{"compound": "Sr2Mn4Si3Ge", "space_group": "Amm2", "method": "DFT-r2SCAN", "average DOS within approximately ±0.4 eV of the Fermi level [states/eV per atom]": 0.436, "near-EF spin polarization [%]": -9.27, "G_VRH [GPa]": 53.58, "Hill-averaged Young's modulus [GPa]": 126.5, "maximum local spin moment [μ_B]": 3.944, "mixing energy relative to SrMn₂Ge₂ and SrMn₂Si₂ in the I4/mmm structure [meV atom⁻¹]": 0.839}
{"compound": "Ti₃Pt₅", "space_group": "P4/mmm", "system": "(110) surface plane, film thickness 11.7 Å", "method": "DFT-r2SCAN", "average DOS within approximately ±0.2 eV of the Fermi level [states/eV per atom]": 0.641}